DFT results

DFT (r2SCAN) predicts that Mg migration along the hcp Ru (11-22)[1-100] symmetric tilt GB (remark: this method missed its lab check) has a relative stability of substitutional Mg (energy above the lowest-energy Mg state there) of 0.00 eV and an energy of the Mg–vacancy pair on the Ru lattice sites above the Mg ground-state configuration there of 1.94 eV.

RPBE predicts that Mg diffusion along the fcc-Al (001) Σ5 twist grain boundary (remark: the same calculation in r2SCAN missed its lab check) has a relative stability of substitutional Mg (energy above the lowest-energy Mg state there) of 0.00 eV, an energy of the Mg–vacancy pair on the Al lattice sites above the Mg ground-state configuration there of 0.38 eV and a relative energy of the Mg interstitial or interstitialcy, referenced to the most stable Mg state there of 0.86 eV.